| compound | space group | case | observed | functional | WF [eV] |
|---|---|---|---|---|---|
| (10-10) Ru6Ta7B8 surface | P6/m | - | - | r2SCAN+rVV10 | 4.30 |
| ThSi2-type YSi2 | I41/amd | (107) surface | YSi2 (phase not stated): work function 3 eV | r2SCAN+rVV10 | 3.93 |
| (1 1 0) Zn3LaGe surface | Cmcm | - | - | DFT (r2SCAN) | 3.75 |
| Ba2IrO4 | I4/mmm | (001) surface | - | DFT (r2SCAN) | 1.92 |
| V2CrRe | Fm-3m | (210) surface | - | DFT (r2SCAN) | 3.96 |
| KAg2In3 | Cmcm | (311) surface | - | DFT (r2SCAN) | 3.66 |
| Ca3Al2Ge3 | Pnma | (100) surface | - | DFT (r2SCAN) | 3.09 |
| (10-10) Pb3Sc2Na3 surface | P6_3/mcm | - | - | DFT (r2SCAN) | 2.58 |
| (0 0 1) Ga3Ca2 surface | Immm | - | - | DFT (r2SCAN) | 2.10 |
| La2C | R-3m | (0001) surface | - | DFT (r2SCAN) | 3.41 |
| (11-20) Cu2Hf surface | P6/mmm | - | - | DFT (r2SCAN) | 4.34 |
| (1 0 0) HgMgLi4 surface | P2_1/m | - | - | DFT (r2SCAN) | 3.10 |